Calculated properties

r2SCAN+rVV10 gives CH6N5NaO3 in C2/c, monoclinic an electron occupation of the 1s subshell per hydrogen atom of 0.4 and a mean energy of the filled hydrogen 1s states measured from the valence band edge of -7.48 eV.
r2SCAN gives Y4CoZn in C2/c, monoclinic an electron occupation of the 4d subshell per yttrium atom of 2.2, an Y 4d-band center vs. E_F (occupied states) of -1.40 eV, an electron occupation of the 3d subshell per cobalt atom of 7.9, a Co 3d-band center vs. E_F (occupied states) of -1.95 eV, an electron occupation of the 3d subshell per zinc atom of 9.9 and a Zn 3d-band center vs. E_F (occupied states) of -7.15 eV.
r2SCAN gives La6Rh3P in P21/m, monoclinic an electron occupation of the 5d subshell per lanthanum atom of 2.0, a La 5d-band center vs. E_F (occupied states) of -2.08 eV, an electron occupation of the 4f subshell per lanthanum atom of 0.2, a La 4f-band center vs. E_F (occupied states) of -2.14 eV, an electron occupation of the 4d subshell per rhodium atom of 8.3 and a Rh 4d-band center vs. E_F (occupied states) of -2.70 eV.
r2SCAN predicts that Sr2Pt4In3Ge in P-4m2, tetragonal has an electron occupation of the 5d subshell per platinum atom of 9.2, a Pt 5d-band center vs. E_F (occupied states) of -3.17 eV, an electron occupation of the 5s subshell per indium atom of 1.3, an In 5s-band center vs. E_F (occupied states) of -5.93 eV, an electron occupation of the 5p subshell per indium atom of 2.2 and an In 5p-band center vs. E_F (occupied states) of -3.11 eV.
r2SCAN gives La5Rh3Ga2 in I213, cubic an electron occupation of the 5d subshell per lanthanum atom of 2.1, a La 5d-band center vs. E_F (occupied states) of -2.10 eV, an electron occupation of the 4f subshell per lanthanum atom of 0.2, a La 4f-band center vs. E_F (occupied states) of -1.83 eV, an electron occupation of the 4d subshell per rhodium atom of 8.3 and a Rh 4d-band center vs. E_F (occupied states) of -2.74 eV.
r2SCAN gives Ca2IrPt3Si4 in P-4m2, tetragonal an electron occupation of the 5d subshell per iridium atom of 8.2, an Ir 5d-band center vs. E_F (occupied states) of -3.58 eV, an electron occupation of the 5d subshell per platinum atom of 9.0, a Pt 5d-band center vs. E_F (occupied states) of -4.64 eV, an electron occupation of the 3p subshell per silicon atom of 3.0 and a Si 3p-band center vs. E_F (occupied states) of -4.25 eV.
r2SCAN predicts that Ba3Zn2In2Ge4 in P-3m1 has an electron occupation of the 5p subshell per barium atom of 6.0, a Ba 5p-band center vs. E_F (occupied states) of -13.87 eV, an electron occupation of the 3d subshell per zinc atom of 10, a Zn 3d-band center vs. E_F (occupied states) of -7.43 eV, an electron occupation of the 5s subshell per indium atom of 1.1 and an In 5s-band center vs. E_F (occupied states) of -6.15 eV.
r2SCAN gives MgPd6In3 in P21/m an electron occupation of the 4d subshell per palladium atom of 9.4, a Pd 4d-band center vs. E_F (occupied states) of -3.03 eV, an electron occupation of the 5s subshell per indium atom of 1.1, an In 5s-band center vs. E_F (occupied states) of -6.49 eV, an electron occupation of the 5p subshell per indium atom of 2.1 and an In 5p-band center vs. E_F (occupied states) of -3.76 eV.
r2SCAN gives Ca2Au2AsP in P-6m2, hexagonal an electron occupation of the 3p subshell per phosphorus atom of 4.5 and a P 3p-band center vs. E_F (occupied states) of -3.88 eV.
r2SCAN predicts that La2Ag3Zn2 in Cmcm has an electron occupation of the 5d subshell per lanthanum atom of 2.4, a La 5d-band center vs. E_F (occupied states) of -2.08 eV, an electron occupation of the 4f subshell per lanthanum atom of 0.2, a La 4f-band center vs. E_F (occupied states) of -1.66 eV, an electron occupation of the 4d subshell per silver atom of 9.8 and an Ag 4d-band center vs. E_F (occupied states) of -5.31 eV.
r2SCAN gives CaRhCu4 in F-43m an electron occupation of the 4d subshell per rhodium atom of 8.8, a Rh 4d-band center vs. E_F (occupied states) of -1.55 eV, an electron occupation of the 3d subshell per copper atom of 9.8 and a Cu 3d-band center vs. E_F (occupied states) of -2.99 eV.
r2SCAN+rVV10 predicts that UBiSb in P4/nmm, tetragonal has an electron occupation of the 6d subshell per uranium atom of 2.6, an electron occupation of the 5f subshell per uranium atom of 3.0, a U 5f-band center vs. E_F (occupied states) of -0.69 eV, an electron occupation of the 6s subshell per bismuth atom of 1.7, a Bi 6s-band center vs. E_F (occupied states) of -10.97 eV and an electron occupation of the 6p subshell per bismuth atom of 3.1.
r2SCAN gives ErFe4Al9Si6 in P42/nmc an electron occupation of the 5d subshell per erbium atom of 2.5, an Er 5d-band center vs. E_F (occupied states) of -3.30 eV, an electron occupation of the 3d subshell per iron atom of 7.2, a Fe 3d-band center vs. E_F (occupied states) of -1.75 eV, an electron occupation of the 3p subshell per aluminum atom of 2.1 and an Al 3p-band center vs. E_F (occupied states) of -4.42 eV.
r2SCAN gives BaSrAg2In2 in P-3m1, trigonal an electron occupation of the 5p subshell per barium atom of 6.0, a Ba 5p-band center vs. E_F (occupied states) of -13.96 eV, an electron occupation of the 4d subshell per silver atom of 9.8, an Ag 4d-band center vs. E_F (occupied states) of -4.74 eV, an electron occupation of the 5s subshell per indium atom of 1.6 and an In 5s-band center vs. E_F (occupied states) of -5.33 eV.
r2SCAN gives BaNi2In2 in P4/nmm, tetragonal an electron occupation of the 5p subshell per indium atom of 2.4 and an In 5p-band center vs. E_F (occupied states) of -2.33 eV.
r2SCAN predicts that Pm3AgO6 in P-1, triclinic has an electron occupation of the 4d subshell per silver atom of 9.1, a mean energy of the filled silver 4d states measured from the valence band edge of -4.08 eV, an electron occupation of the 5d subshell per promethium atom of 1.2, a mean energy of the filled promethium 5d states measured from the valence band edge of -2.05 eV, an electron occupation of the 2p subshell per oxygen atom of 4.9 and a mean energy of the filled oxygen 2p states measured from the valence band edge of -1.51 eV.
r2SCAN gives Cu6Zn3As4S12 in P1, triclinic an electron occupation of the 4p subshell per arsenic atom of 2.8, an electron occupation of the 3p subshell per sulfur atom of 4.8 and a mean energy of the filled sulfur 3p states measured from the valence band edge of -4.34 eV.
r2SCAN+rVV10 gives C7H5BrO3 in P-1, triclinic an electron occupation of the 4p subshell per bromine atom of 5.0 and a mean energy of the filled bromine 4p states measured from the valence band edge of -2.44 eV.
r2SCAN+rVV10 predicts that Y6CoTe5 in C2/m, monoclinic has an electron occupation of the 5p subshell per tellurium atom of 4.6 and a Te 5p-band center vs. E_F (occupied states) of -3.91 eV.
r2SCAN gives ZrTi5Fe6 in Cmmm, orthorhombic an electron occupation of the 4d subshell per zirconium atom of 3.3, a Zr 4d-band center vs. E_F (occupied states) of -2.87 eV, an electron occupation of the 3d subshell per titanium atom of 2.9, a Ti 3d-band center vs. E_F (occupied states) of -2.45 eV, an electron occupation of the 3d subshell per iron atom of 7.0 and a Fe 3d-band center vs. E_F (occupied states) of -2.07 eV.
r2SCAN predicts that Eu3Ga2 in C2/c, monoclinic has an electron occupation of the 4p subshell per gallium atom of 2.2 and a Ga 4p-band center vs. E_F (occupied states) of -1.39 eV.
r2SCAN gives CsDy2Cu3S5 in Cmcm, orthorhombic an electron occupation of the 5p subshell per cesium atom of 6.0, a mean energy of the filled cesium 5p states measured from the valence band edge of -8.49 eV, an electron occupation of the 5d subshell per dysprosium atom of 2.0, an electron occupation of the 3d subshell per copper atom of 9.7, a mean energy of the filled copper 3d states measured from the valence band edge of -1.91 eV and an electron occupation of the 3p subshell per sulfur atom of 4.9.
r2SCAN gives Y3PtAgAuIn3 in P-6, hexagonal an electron occupation of the 5d subshell per gold atom of 9.5, an Au 5d-band center vs. E_F (occupied states) of -5.03 eV, an electron occupation of the 5s subshell per indium atom of 1.2, an In 5s-band center vs. E_F (occupied states) of -5.96 eV, an electron occupation of the 5p subshell per indium atom of 2.4 and an In 5p-band center vs. E_F (occupied states) of -2.59 eV.
r2SCAN+rVV10 gives La3CTe in P21/m, monoclinic an electron occupation of the 5d subshell per lanthanum atom of 2.0, an electron occupation of the 4f subshell per lanthanum atom of 0.2, a La 4f-band center vs. E_F (occupied states) of -1.68 eV, an electron occupation of the 2p subshell per carbon atom of 3.1, a C 2p-band center vs. E_F (occupied states) of -1.66 eV and an electron occupation of the 5s subshell per tellurium atom of 1.6.